Calculated properties

orthorhombic Al5CaNiPd [Imm2] by r2SCAN+rVV10 → N(E) within ~0.4 eV of EF 0.328 states/eV per atom